Calculated properties

Cr3GeN in No. 113 by r2SCAN => 2p orbital population per N atom (occupied states) 4.3, barycentre of the filled part of the N 2p band referenced to the Fermi energy -5.69 eV
C2H8AuBrN4S2 in No. 15 by r2SCAN+rVV10 => 5d orbital population per Au atom (occupied states) 9.6, gold 5d band centre (filled states only, valence band top at zero) -2.90 eV, 2p orbital population per C atom (occupied states) 1.9, carbon 2p band centre (filled states only, valence band top at zero) -6.81 eV, 2p orbital population per N atom (occupied states) 4.1, nitrogen 2p band centre (filled states only, valence band top at zero) -6.62 eV
TlInPuCl6 in No. 7 by r2SCAN+U => 6s orbital population per Tl atom (occupied states) 2.0, thallium 6s band centre (filled states only, valence band top at zero) -3.18 eV, 6p orbital population per Tl atom (occupied states) 0.6, 5s orbital population per In atom (occupied states) 1.9, indium 5s band centre (filled states only, valence band top at zero) -1.44 eV, 5p orbital population per In atom (occupied states) 0.6
Th2CoNiSi4 in No. 38 by r2SCAN => 3d orbital population per Ni atom (occupied states) 8.8, barycentre of the filled part of the Ni 3d band referenced to the Fermi energy -2.58 eV, 3p orbital population per Si atom (occupied states) 2.7, barycentre of the filled part of the Si 3p band referenced to the Fermi energy -3.50 eV
CaAuGaAl in No. 36 by r2SCAN => 3p orbital population per Al atom (occupied states) 2.5, barycentre of the filled part of the Al 3p band referenced to the Fermi energy -3.04 eV
PdCu3Au2 in No. 65 by r2SCAN => 4d orbital population per Pd atom (occupied states) 9.5, barycentre of the filled part of the Pd 4d band referenced to the Fermi energy -2.72 eV, 3d orbital population per Cu atom (occupied states) 9.8, barycentre of the filled part of the Cu 3d band referenced to the Fermi energy -2.41 eV, 5d orbital population per Au atom (occupied states) 9.7, barycentre of the filled part of the Au 5d band referenced to the Fermi energy -4.87 eV
Nb3Mn3Ge2Si in No. 189 by r2SCAN => 4p orbital population per Ge atom (occupied states) 3.1, barycentre of the filled part of the Ge 4p band referenced to the Fermi energy -3.70 eV, 3p orbital population per Si atom (occupied states) 3.2, barycentre of the filled part of the Si 3p band referenced to the Fermi energy -3.87 eV
CrF3·9H2O in No. 146 by r2SCAN+U+rVV10 => 2p orbital population per F atom (occupied states) 5.7, fluorine 2p band centre (filled states only, valence band top at zero) -2.56 eV
Y4PtInGe4 in No. 12 by r2SCAN => 4d orbital population per Y atom (occupied states) 2.1, barycentre of the filled part of the Y 4d band referenced to the Fermi energy -2.54 eV, 5d orbital population per Pt atom (occupied states) 8.9, barycentre of the filled part of the Pt 5d band referenced to the Fermi energy -4.02 eV, 5s orbital population per In atom (occupied states) 1.1, barycentre of the filled part of the In 5s band referenced to the Fermi energy -6.05 eV
monoclinic RbTaO3 by r2SCAN => 4p orbital population per Rb atom (occupied states) 6.0, rubidium 4p band centre (filled states only, valence band top at zero) -9.08 eV, 5d orbital population per Ta atom (occupied states) 2.4, tantalum 5d band centre (filled states only, valence band top at zero) -3.28 eV, 2p orbital population per O atom (occupied states) 5.0, oxygen 2p band centre (filled states only, valence band top at zero) -1.91 eV
PdCuAuZn in No. 216 by r2SCAN => 4d orbital population per Pd atom (occupied states) 9.6, barycentre of the filled part of the Pd 4d band referenced to the Fermi energy -2.98 eV, 3d orbital population per Cu atom (occupied states) 9.8, barycentre of the filled part of the Cu 3d band referenced to the Fermi energy -2.53 eV, 5d orbital population per Au atom (occupied states) 9.8, barycentre of the filled part of the Au 5d band referenced to the Fermi energy -5.11 eV
V(SO4)F in No. 2 by r2SCAN+U => 3d orbital population per V atom (occupied states) 3.0, vanadium 3d band centre (filled states only, valence band top at zero) -2.44 eV, 3p orbital population per S atom (occupied states) 1.2, sulfur 3p band centre (filled states only, valence band top at zero) -7.90 eV, 2p orbital population per O atom (occupied states) 4.9, oxygen 2p band centre (filled states only, valence band top at zero) -4.58 eV
Y2MgPtO6 in No. 14 by r2SCAN => 4d orbital population per Y atom (occupied states) 1.2, yttrium 4d band centre (filled states only, valence band top at zero) -3.62 eV, 5d orbital population per Pt atom (occupied states) 7.6, platinum 5d band centre (filled states only, valence band top at zero) -3.79 eV, 2p orbital population per O atom (occupied states) 5.0, oxygen 2p band centre (filled states only, valence band top at zero) -3.12 eV
FrAgCl4 in No. 15 by r2SCAN+rVV10 => 4d orbital population per Ag atom (occupied states) 9.2, silver 4d band centre (filled states only, valence band top at zero) -3.75 eV, 3p orbital population per Cl atom (occupied states) 5.5, chlorine 3p band centre (filled states only, valence band top at zero) -1.19 eV
Zr5Ti2In5 in No. 12 by r2SCAN => 4d orbital population per Zr atom (occupied states) 3.1, barycentre of the filled part of the Zr 4d band referenced to the Fermi energy -1.55 eV, 3d orbital population per Ti atom (occupied states) 2.8, barycentre of the filled part of the Ti 3d band referenced to the Fermi energy -1.09 eV, 5s orbital population per In atom (occupied states) 1.1, barycentre of the filled part of the In 5s band referenced to the Fermi energy -6.01 eV
C7H6AgNO2 in No. 33 by r2SCAN+rVV10 => 4d orbital population per Ag atom (occupied states) 9.8, silver 4d band centre (filled states only, valence band top at zero) -2.66 eV, 2p orbital population per C atom (occupied states) 2.7, carbon 2p band centre (filled states only, valence band top at zero) -5.60 eV, 2p orbital population per O atom (occupied states) 4.7, oxygen 2p band centre (filled states only, valence band top at zero) -4.19 eV
BaCaRhGa in No. 160 by r2SCAN+rVV10 => 4p orbital population per Ga atom (occupied states) 2.5, barycentre of the filled part of the Ga 4p band referenced to the Fermi energy -2.55 eV
BiFe2CmO6 in No. 26 by r2SCAN+U => 6s orbital population per Bi atom (occupied states) 1.8, bismuth 6s band centre (filled states only, valence band top at zero) -8.46 eV, 6p orbital population per Bi atom (occupied states) 1.3, bismuth 6p band centre (filled states only, valence band top at zero) -3.96 eV, 3d orbital population per Fe atom (occupied states) 5.7, iron 3d band centre (filled states only, valence band top at zero) -5.72 eV
Hf2CoRhBi2 in No. 6 by r2SCAN => 6s orbital population per Bi atom (occupied states) 1.6, bismuth 6s band centre (filled states only, valence band top at zero) -11.73 eV, 6p orbital population per Bi atom (occupied states) 3.6, bismuth 6p band centre (filled states only, valence band top at zero) -3.61 eV
Cs3Au2O4 in No. 5 by r2SCAN => 5p orbital population per Cs atom (occupied states) 5.9, cesium 5p band centre (filled states only, valence band top at zero) -8.35 eV, 5d orbital population per Au atom (occupied states) 9.0, gold 5d band centre (filled states only, valence band top at zero) -4.00 eV, 2p orbital population per O atom (occupied states) 5.1, oxygen 2p band centre (filled states only, valence band top at zero) -2.70 eV
MgRh2Cu in No. 123 by r2SCAN => 4d orbital population per Rh atom (occupied states) 8.6, barycentre of the filled part of the Rh 4d band referenced to the Fermi energy -2.15 eV, 3d orbital population per Cu atom (occupied states) 9.6, barycentre of the filled part of the Cu 3d band referenced to the Fermi energy -2.72 eV
C16H14CuIN2S3 in No. 2 by r2SCAN+rVV10 => 2p orbital population per N atom (occupied states) 3.3, nitrogen 2p band centre (filled states only, valence band top at zero) -5.61 eV, 1s orbital population per H atom (occupied states) 0.6, hydrogen 1s band centre (filled states only, valence band top at zero) -7.11 eV, 3d orbital population per Cu atom (occupied states) 9.8, copper 3d band centre (filled states only, valence band top at zero) -0.88 eV
Y4NiTe2Se in No. 10 by r2SCAN+rVV10 => 5p orbital population per Te atom (occupied states) 4.6, barycentre of the filled part of the Te 5p band referenced to the Fermi energy -3.81 eV, 4p orbital population per Se atom (occupied states) 4.6, barycentre of the filled part of the Se 4p band referenced to the Fermi energy -4.80 eV
Cs3PO3S in P21/m by r2SCAN => 3p orbital population per S atom (occupied states) 5.0, sulfur 3p band centre (filled states only, valence band top at zero) -0.85 eV
MnRh2Te2Se2 in No. 12 by r2SCAN => 3d orbital population per Mn atom (occupied states) 5.4, barycentre of the filled part of the Mn 3d band referenced to the Fermi energy -3.59 eV, 4d orbital population per Rh atom (occupied states) 8.2, barycentre of the filled part of the Rh 4d band referenced to the Fermi energy -2.97 eV, 5s orbital population per Te atom (occupied states) 1.8, barycentre of the filled part of the Te 5s band referenced to the Fermi energy -12.09 eV
Sn3As2Te6 in P-3 by r2SCAN+rVV10 => 5s orbital population per Sn atom (occupied states) 1.9, barycentre of the filled part of the Sn 5s band referenced to the Fermi energy -6.75 eV, 5p orbital population per Sn atom (occupied states) 1.9, barycentre of the filled part of the Sn 5p band referenced to the Fermi energy -4.55 eV, 4s orbital population per As atom (occupied states) 1.8, barycentre of the filled part of the As 4s band referenced to the Fermi energy -11.90 eV
NiIrCu14 in No. 38 by r2SCAN => 3d orbital population per Ni atom (occupied states) 8.9, barycentre of the filled part of the Ni 3d band referenced to the Fermi energy -1.56 eV, 5d orbital population per Ir atom (occupied states) 8.3, barycentre of the filled part of the Ir 5d band referenced to the Fermi energy -2.88 eV, 3d orbital population per Cu atom (occupied states) 9.8, barycentre of the filled part of the Cu 3d band referenced to the Fermi energy -2.97 eV
BaPd2Sb2 in No. 129 by r2SCAN => 5p orbital population per Sb atom (occupied states) 3.7, barycentre of the filled part of the Sb 5p band referenced to the Fermi energy -3.03 eV
C20H20AgF6N4Sb in I-4 by r2SCAN+rVV10 => 2p orbital population per C atom (occupied states) 2.9, carbon 2p band centre (filled states only, valence band top at zero) -5.37 eV, 2p orbital population per N atom (occupied states) 3.6, nitrogen 2p band centre (filled states only, valence band top at zero) -4.72 eV, 1s orbital population per H atom (occupied states) 0.7, hydrogen 1s band centre (filled states only, valence band top at zero) -6.42 eV
CaWSbO6 in No. 15 by r2SCAN+U => 2p orbital population per O atom (occupied states) 5.0, oxygen 2p band centre (filled states only, valence band top at zero) -4.18 eV
CaAl2Si3O10·2H2O in Cc by r2SCAN => 3p orbital population per Al atom (occupied states) 0.7, aluminum 3p band centre (filled states only, valence band top at zero) -3.36 eV, 1s orbital population per H atom (occupied states) 0.3, hydrogen 1s band centre (filled states only, valence band top at zero) -6.28 eV, 3p orbital population per Si atom (occupied states) 0.9, silicon 3p band centre (filled states only, valence band top at zero) -4.03 eV
Sc3Pd3Zn2 in P63/mcm by r2SCAN => 3d orbital population per Sc atom (occupied states) 1.8, barycentre of the filled part of the Sc 3d band referenced to the Fermi energy -1.93 eV, 4d orbital population per Pd atom (occupied states) 9.4, barycentre of the filled part of the Pd 4d band referenced to the Fermi energy -3.65 eV, 3d orbital population per Zn atom (occupied states) 10, barycentre of the filled part of the Zn 3d band referenced to the Fermi energy -7.35 eV